Simulation summary

When LaPd2P2 (I4/mmm) is calculated with PBEsol, the V/N is 17.1 Å^3/atom.
We ran PBEsol on Ga<sub>4</sub>Mn (Im-3m) (remark: doubtful) and found that its electronic DOS in a window of about ±0.4 eV centered on the Fermi energy is 0.366 states/eV per atom.